First-principles data

formula & space group & case & functional & remark & result \\
\hline
gas-phase dissociation ZrMeCl → ZrMe + Cl & - & - & CCSD(T)//ωB97X-D3(BJ) & not checked against measurements; a ground state's spin is unsure; spin-contaminated & bond dissociation energy D_0 5.08 eV \\
In2O3 in the amorphous phase & - & O atom (bonded to 3 In; 3.10 Å from the defect) at an O vacancy (charge +2; the missing O was bonded to 4 In; nearest metals In at 2.1 Å, In at 2.2 Å, In at 2.3 Å, In at 2.7 Å and In at 3.5 Å) & r2SCAN & such values missed their lab check; a learned potential made the glass; the structure isn't a minimum in HSE06; includes a lasting rearrangement of the glass & ¹⁷O C_Q 4.95 MHz; asymmetry ηQ of the quadrupole coupling tensor 0.31 \\
HN(CH3)2* → N(CH3)2* + H* step on the Al-terminated γ-TiAl(110) slab & - & - & optB88-vdW//rev-vdW-DF2 & not checked against measurements & reaction energy with each species adsorbed separately -0.42 eV \\
the reaction BHCl* → BH* + Cl* on Co(0001) & - & - & rev-vdW-DF2 & - & boron-chlorine distance in the activated complex (bond being broken) 2.01 angstrom; ν‡ (magnitude of the imaginary frequency, fixed slab) 85 cm^-1; net QTAIM charge on the adsorbate in the transition state -0.37 e; ΔZPE‡ (forward) -0.01 eV \\
hydroxylated monoclinic ZrO2(-111), with 4.5 bridging OH per nm² & - & reaction Hf(NMe2)4 → Hf(NMe2)3* + NMe2* (Hf(NMe2)4 = tetrakis(dimethylamido)hafnium), 1.33 nm² cell, gas at 10 Pa & transition-state theory on HSE06-D3(BJ)//r2SCAN+rVV10 & r2SCAN+rVV10 missed its lab check on sticking probabilities; includes a rearrangement of the surface; with estimated vibrations & log10 k_fwd (k_fwd in s⁻¹, adsorbed reactant) at 250 °C 0.7 \\
NiAs-type BiPt & P6_3/mmc & (10-10) single crystal, in-plane transport perpendicular to [-12-10], fully diffuse surface scattering (p = 0) & r2SCAN + a Boltzmann size-effect model & not checked against measurements; its bulk resistivity comes from a calculation that missed its lab check & line resistivity at 295 K (5 nm CD, aspect ratio 1) 45.6 μΩ-cm; line resistivity at 295 K (10 nm CD, aspect ratio 1) 30.0 μΩ-cm; line resistivity at 295 K (20 nm CD, aspect ratio 1) 21.8 μΩ-cm \\
a single Ru adatom on monolayer WSe2 & - & - & HSE06+D3(BJ)//r2SCAN+rVV10 & the same calculation in r2SCAN+rVV10 missed its lab check on metal adatoms & adsorption energy referenced to the isolated gas-phase atom (negative if bound) -2.152 eV \\
H_i defect in amorphous In-Zn oxide, cation ratio In:Zn = 2:1 & - & structure 1, 168 atoms per cell & r2SCAN + transition-state theory & a learned potential made the glass; the activation energy is too high, to judge by measurements & log₁₀(D / cm² s⁻¹) in charge state +1 at 100 °C -16.9; log₁₀(D / cm² s⁻¹) in charge state +1 at 200 °C -13.5; log₁₀(D / cm² s⁻¹) in charge state +1 at 300 °C -11.4; log₁₀(D / cm² s⁻¹) in charge state +1 at 400 °C -9.9 \\